First-principles data

Q: What does HSE06 ΔSCF on r²SCAN+rVV10 geometries give for a Si atom (bonded to H and 3 N, and to O of the surface) of intact adsorbed SiH(NMe2)3 on amorphous InGaZnO4 with 6.9 OH per nm² (coverage 0.86 per nm²) (remark: its lab check passed, but had no case like this; one small patch, and a learned potential made the glass; the surface is metastable, as it has a lower form; at best metastable, as a reacted form is lower)?
A: The Si 2p3/2 binding energy (referenced to the vacuum level of the adsorbate-free surface, calibrated to one measured line) is 106.18 eV.

Q: What does ωB97M-V//ωB97X-D3(BJ) give for the pre-reaction complex of the gas-phase ligand exchange MoO2Br2 + AlH(CH3)2 → MoH(O)2Br + Al(CH3)2Br (spin multiplicity 1) (remark: not checked against measurements)?
A: The enthalpy at 298 K with respect to the infinitely separated reactants is -77.7 kJ/mol.

Q: What does r²SCAN+rVV10 give for one triplet O2 molecule in OSG (SiCOH) with two methyl groups per three Si atoms (modeled as Si27C18O45H54) (at one supercell's bottleneck, with a closest O–H contact of 2.23 Å and its centre 1.84 Å from the nearest atom of the empty host) (remark: the glass is a bond-switching model; the search can miss sites where the gas takes an electron or reacts)?
A: The site-to-site jump distance across the barrier is 8.4 angstrom, the maximum displacement of any glass atom between the initial and final states of the hop is 0.4 angstrom, the diffusion barrier of that individual hop from its less stable site, with coarser settings is 0.52 eV and the energy barrier for that single jump from its lower-energy side at coarser settings is 0.57 eV.

Q: What does r²SCAN-D4//ωB97X-D3(BJ) give for the gas-phase dissociative ionization e⁻ + isoprene → CH3C(CH2)CHCH⁺ (rearranged) + H + 2 e⁻ (parent molecule: 2-methyl-1,3-butadiene)?
A: The thermodynamic threshold energy at 0 K is 11.41 eV.